Computed values

- BaSr3Mg2As4 [Cm], on the lattice of BaSr3Mg2P4: sX-LDA calculated lowest direct bandgap 1.453 eV
- orthorhombic CH3Cl [Cmc21], at 6 GPa: r2SCAN+D3(BJ) calculated lowest direct bandgap 6.250 eV